Calculated properties

r2SCAN+D4 run on monoclinic AsSeS (space group #12) finished: theoretical density = 4.52 g/cc, decomposition energy (negative if stable) = 116 meV per atom
DFT-HSE06 run on orthorhombic InAlN₂ (space group #33) finished: net magnetization = 0.00 μB/atom
DFT-r2SCAN run on cubic SrLa₂O₄ (space group #227) finished: phononic thermal conductivity κ_ph parallel to the crystallographic a axis at 300 K from the BTE at the r2SCAN level = 7.95 W/m·K, BTE-calculated b-direction phonon thermal conductivity κ_ph at 300 K in r2SCAN = 7.95 W/m·K, lattice thermal conductivity along the c axis at 300 K (BTE, r2SCAN) = 7.95 W/m·K, phonon MFP at 50% of cumulative κ_L at 300 K from the Boltzmann transport equation with r2SCAN = 97.6 nm, average lattice thermal conductivity κ_L at 300 K without isotope scattering (Boltzmann transport equation, r2SCAN) = 7.96 W/m·K, Γ_4ph/Γ_total of heat-carrying phonons at 300 K (r2SCAN, BTE) = 4.5 %
r2SCAN+rVV10 run on MgBeSn2P4 (space group I-4), (114) surface (remark: may be polar) finished: surface energy = 1.04 J/m2